First-principles data

Calculations on UO5As (space group #15) with r2SCAN+U yield an enthalpy of formation of -2.47 eV/atom.

With r2SCAN+U, we obtain for FeAgLaCaO6 (space group #7) an enthalpy of formation of -2.10 eV/atom.

Calculations on SnAlCa (space group #194) with DFT-r2SCAN yield an enthalpy of formation of -0.49 eV/atom.

With r2SCAN+U+rVV10, we obtain for CrCu2Br6 (space group #15) an enthalpy of formation of -0.65 eV/atom.

With r2SCAN+U, we obtain for RbLa2CoO5 (space group P4/mbm) an enthalpy of formation of -2.69 eV/atom.

Calculations on RhSc2Y (space group #63) with DFT-r2SCAN yield an enthalpy of formation of -0.52 eV/atom.

With r2SCAN+U+rVV10, we obtain for CrBiCsCl6 (space group #5) an enthalpy of formation of -1.47 eV/atom.

With r2SCAN+rVV10, we obtain for MoTaTe4 (space group #6) an enthalpy of formation of -0.34 eV/atom.

With DFT-r2SCAN, we obtain for Zr2HfScP4 (space group #10) an enthalpy of formation of -1.54 eV/atom.

With DFT-r2SCAN, we obtain for LaAu9Zn3 (space group C2/m) an enthalpy of formation of -0.38 eV/atom.

With DFT-r2SCAN, we obtain for AlHfY2N (space group #123) an enthalpy of formation of -0.94 eV/atom.

Calculations on Nb6Mo (space group C2/m) with DFT-r2SCAN yield an enthalpy of formation of -0.04 eV/atom.

With r2SCAN+rVV10, we obtain for Bi3B5O12 (space group #62) an enthalpy of formation of -2.19 eV/atom.

In experiments on V2O3 (R-3c), the formation enthalpy is -1219 kJ/mol (298 K). With r2SCAN+U, we obtain for V2O3 (space group P1) an enthalpy of formation of -2.45 eV/atom.

With r2SCAN+rVV10, we obtain for C11H17ClO3Pd (space group P-1) an enthalpy of formation of -0.29 eV/atom.

With DFT-r2SCAN, we obtain for Sc6AlAs2Se3 (space group C2/m) an enthalpy of formation of -1.49 eV/atom.

Calculations on cesium hexabromobismuthate(III) (space group #84) with r2SCAN+rVV10 yield an enthalpy of formation of -1.63 eV/atom.

Calculations on C18H9BBrF2N3 (space group P-1) with r2SCAN+rVV10 yield an enthalpy of formation of -0.21 eV/atom.

Calculations on Ni2MgCaGe2 (space group #164) with DFT-r2SCAN yield an enthalpy of formation of -0.50 eV/atom.

With DFT-r2SCAN, we obtain for FeMo2Nb3 (space group #65) an enthalpy of formation of -0.04 eV/atom.

With DFT-r2SCAN, we obtain for Al8Rh2Co (space group #71) an enthalpy of formation of -0.54 eV/atom.

With r2SCAN+rVV10, we obtain for RhRb4AsCl12 (space group #123) an enthalpy of formation of -1.54 eV/atom.

Calculations on FeBa2SbSe5 (space group #62) with r2SCAN+rVV10 yield an enthalpy of formation of -1.32 eV/atom.

With DFT-r2SCAN, we obtain for ZnPtRh2Sc4 (space group #166) an enthalpy of formation of -0.95 eV/atom.